With PBEsol, we obtain for Ti5FeSn2 (Amm2, #38) (15 GPa) a net magnetic moment μ of 0.1 μB/atom. Calculations on PdCuCoSn (P3m1, #156) with PBEsol yield a ρ × λ parallel to the c axis of 32.51 10⁻¹⁶ Ω m². With PBEsol+U, we obtain for 15R-ZnS a calculated Eg of 2.2 eV. Experiment gives ZnS (phase not stated) a band gap of 3.67 eV. Calculations on LiBSe2 (P3m1, #156) with PBE+D3(BJ) yield an atomic volume of 18 Å3/atom. With PBEsol, we obtain for TaMnRhAl (F-43m, #216) an atomic volume of 14 Å3/atom. Calculations on α-Bi2O3 ((010) biaxial strain, ε = -3%) with PBEsol yield a me* of 0.51 m_e. Calculations on Al3PAsSb (P3m1, #156) with PBE yield a me* of 0.34 m_e. Calculations on K6ZnS4 (P6_3mc, #186) (+0.75% uniaxial strain parallel to [11-20]) with PBEsol yield an average strain perpendicular to the loading direction of -0.230 %. Calculations on Co4InBi (P-6m2, #187) with WC yield an electronic DOS in a window of about ±0.2 eV centered on the Fermi energy of 1.727 states/eV per atom, a spin polarization near the Fermi level of -62.09 % and a maximum site-projected spin moment of 1.320 Bohr magnetons. With PBE, we obtain for ScZr3Al12 (P4mm) a ρ_calc of 3.810 g cm⁻³, an average nearest-neighbor distance ⟨dNN⟩ of 2.847 Å, a lattice parameter a of 4.024 Å, a unit cell dimension c of 17.29 Å and a mean bond length between the Zr site and its 12 nearest neighbours of 2.921 Å. With PW91, we obtain for LiCu3In2 (P-6m2, #187) (remark: doubtful: it includes the strain energy of another functional's geometry) a total energy with respect to the P-3m1-ordered phase of -9.161 meV/atom. With r²SCAN+rVV10, we obtain for Sn3CuO4 (P4mm, #99) an electronic DOS in a window of about ±0.2 eV centered on the Fermi energy of 0.099 states/eV per atom, a spin polarization near the Fermi level of -43.24 % and a maximum site-projected spin moment of 0.579 Bohr magnetons. With PBEsol, we obtain for GeSi4 (R3m, #160) (+1.5% uniaxial strain parallel to [11-20]) (remark: doubtful: the gap is so narrow that the bands may be inverted) a me* of 0.28 m_e. With PBE, we obtain for V2CuAl (P3m1, #156) a (ρλ)_ab of 9.551 10⁻¹⁶ Ω m² and a ρ × λ parallel to the c axis of 11.80 10⁻¹⁶ Ω m². With PBEsol, we obtain for Na3Cu5O4 (Cm, #8) a calculated Eg of 0.9 eV. With PBE, we obtain for PdPt2Ni (Pmmm) (-2.4% uniaxial strain along [010]) a lattice parameter a of 2.765 Å, a b-axis lattice constant of 3.716 Å, a unit cell dimension c of 5.611 Å, a ρ_calc of 15.99 g cm⁻³, an average nearest-neighbor distance ⟨dNN⟩ of 2.686 Å and a min. Pd–1NN distance of 2.745 Å.